First-principles data

Within r²SCAN+rVV10, CCsEr$_6$I$_{12}$ (R$\bar{3}$, no. 148) is found to have a second-order elastic constant C$_{11}$ of 41.0 GPa, a second-order elastic constant C$_{12}$ of 11.4 GPa, a second-order elastic constant C$_{13}$ of 13.6 GPa, a second-order elastic constant C$_{33}$ of 47.2 GPa, a second-order elastic constant C$_{44}$ of 17.2 GPa and a second-order elastic constant C$_{14}$ of 1.5 GPa.
Sc3HfRh4 (R-3m) was studied in r2SCAN, where its second-order elastic constant C$_{11}$ equals 218 GPa, its second-order elastic constant C$_{12}$ equals 140 GPa, its second-order elastic constant C$_{13}$ equals 118 GPa, its second-order elastic constant C$_{33}$ equals 238 GPa, its second-order elastic constant C$_{44}$ equals 25.5 GPa and its second-order elastic constant C$_{14}$ equals -23.8 GPa.
C$_{18}$H$_{20}$MnN$_4$O$_6$S$_2$ (P$\bar{1}$, no. 2) was studied in r²SCAN+rVV10, where its second-order elastic constant C$_{45}$ equals -6.2 GPa, its second-order elastic constant C$_{46}$ equals -13.0 GPa and its second-order elastic constant C$_{56}$ equals 4.8 GPa.
Within r²SCAN+rVV10, Zn2In2S5 (P63mc) is found to have a second-order elastic constant C$_{11}$ of 109 GPa, a second-order elastic constant C$_{12}$ of 48.8 GPa, a second-order elastic constant C$_{13}$ of 40.0 GPa, a second-order elastic constant C$_{33}$ of 94.6 GPa and a second-order elastic constant C$_{44}$ of 16.7 GPa.
C8H2Ni2O6 (R3m) was studied in r²SCAN+rVV10, where its second-order elastic constant C$_{11}$ equals 30.7 GPa, its second-order elastic constant C$_{12}$ equals 25.4 GPa, its second-order elastic constant C$_{13}$ equals 6.0 GPa, its second-order elastic constant C$_{33}$ equals 37.6 GPa, its second-order elastic constant C$_{44}$ equals 18.6 GPa and its second-order elastic constant C$_{14}$ equals 5.0 GPa.
CoNb$_2$Rh$_5$ (Amm2, no. 38) was studied in r2SCAN, where its second-order elastic constant C$_{44}$ equals 120 GPa, its second-order elastic constant C$_{55}$ equals 104 GPa and its second-order elastic constant C$_{66}$ equals 108 GPa.
Within r2SCAN, C$_{12}$Gd$_8$Rh$_5$ (C2/m, no. 12) is found to have a second-order elastic constant C$_{44}$ of 55.1 GPa, a second-order elastic constant C$_{55}$ of 74.3 GPa, a second-order elastic constant C$_{66}$ of 49.6 GPa, a second-order elastic constant C$_{15}$ of -26.8 GPa, a second-order elastic constant C$_{25}$ of 8.7 GPa and a second-order elastic constant C$_{35}$ of -31.6 GPa.
Within r2SCAN, Ba$_2$PdSr$_3$ (Immm, no. 71) is found to have a second-order elastic constant C$_{44}$ of 10.0 GPa, a second-order elastic constant C$_{55}$ of 5.0 GPa and a second-order elastic constant C$_{66}$ of 11.2 GPa.
CaNi$_2$Sb (R$\bar{3}$m, no. 166) was studied in r2SCAN, where its second-order elastic constant C$_{11}$ equals 193 GPa, its second-order elastic constant C$_{12}$ equals 83.7 GPa, its second-order elastic constant C$_{13}$ equals 24.6 GPa, its second-order elastic constant C$_{33}$ equals 90.5 GPa, its second-order elastic constant C$_{44}$ equals 16.7 GPa and its second-order elastic constant C$_{14}$ equals -2.5 GPa.
Within r²SCAN+rVV10, TlPuH2Br8 (P-1) is found to have a second-order elastic constant C$_{44}$ of 5.0 GPa, a second-order elastic constant C$_{55}$ of 4.2 GPa, a second-order elastic constant C$_{66}$ of 3.8 GPa, a second-order elastic constant C$_{14}$ of -0.3 GPa, a second-order elastic constant C$_{15}$ of 1.8 GPa and a second-order elastic constant C$_{16}$ of 1.0 GPa.
C$_{16}$H$_{10}$ (P2$_1$/c, no. 14) was studied in r²SCAN+rVV10, where its second-order elastic constant C$_{11}$ equals 15.7 GPa, its second-order elastic constant C$_{12}$ equals 8.0 GPa, its second-order elastic constant C$_{13}$ equals 5.7 GPa, its second-order elastic constant C$_{22}$ equals 18.4 GPa, its second-order elastic constant C$_{23}$ equals 9.3 GPa and its second-order elastic constant C$_{33}$ equals 14.3 GPa.
Within r2SCAN, AgPt$_2$S$_4$ (P2/m, no. 10) is found to have a second-order elastic constant C$_{44}$ of 28.9 GPa, a second-order elastic constant C$_{55}$ of 22.5 GPa, a second-order elastic constant C$_{66}$ of 34.5 GPa, a second-order elastic constant C$_{15}$ of -1.7 GPa, a second-order elastic constant C$_{25}$ of -2.3 GPa and a second-order elastic constant C$_{35}$ of 2.4 GPa.
CoIrNb (P6$_3$/mmc, no. 194) was studied in r2SCAN, where its second-order elastic constant C$_{11}$ equals 452 GPa, its second-order elastic constant C$_{12}$ equals 219 GPa, its second-order elastic constant C$_{13}$ equals 120 GPa, its second-order elastic constant C$_{33}$ equals 526 GPa and its second-order elastic constant C$_{44}$ equals 93.8 GPa.
ScZn$_5$Zr$_2$ (I4/mmm, no. 139) was studied in r2SCAN, where its second-order elastic constant C$_{11}$ equals 170 GPa, its second-order elastic constant C$_{12}$ equals 47.1 GPa, its second-order elastic constant C$_{13}$ equals 85.0 GPa, its second-order elastic constant C$_{33}$ equals 130 GPa, its second-order elastic constant C$_{44}$ equals 72.1 GPa and its second-order elastic constant C$_{66}$ equals 18.6 GPa.
Ga$_2$La$_3$Pd$_4$ (C2/m, no. 12) was studied in r2SCAN, where its second-order elastic constant C$_{46}$ equals -2.8 GPa.
Within r2SCAN, Ga$_3$Ir$_2$Ni$_3$ (Cmmm, no. 65) is found to have a second-order elastic constant C$_{44}$ of 116 GPa, a second-order elastic constant C$_{55}$ of 108 GPa and a second-order elastic constant C$_{66}$ of 100 GPa.